An O vacancy (charge +1; the missing O was bonded to 2 In and 1 Ga; nearest metals Ga at 1.8 Å, In at 2.5 Å, In at 2.6 Å, Ga at 2.9 Å and In at 3.6 Å) in amorphous InGaO_x (In/Ga = 3/1) was studied in HSE06 on r2SCAN geometries (remark: not checked against measurements; a learned potential made the glass; it may ionize in a larger cell; this form is never the stable one in HSE06), where its standard deviation of the whole ESR pattern from In, Ga and H hyperfine splittings equals 92.5 mT, its standard deviation of the whole ESR pattern from In, Ga and H hyperfine splittings (without the nucleus that adds most) equals 18.9 mT and its participation ratio of the spin (as a share of a cell of about 180 atoms) equals 0.028.
Within BEEF-vdW on rev-vdW-DF2 geometries, an ordered monolayer of the thiol C2H6S (R-SH → RS* + ½ H2, R = ethyl) on pristine (110) facet of W (remark: not checked against measurements; a small difference, which magnifies errors) is found to have a reaction energy per added molecule (on going from 3.54 to 4.04 per nm², negative if favourable) of -1.7 eV and a reaction energy per added molecule (on going from 4.04 to 4.72 per nm², negative if favourable) of -2.0 eV.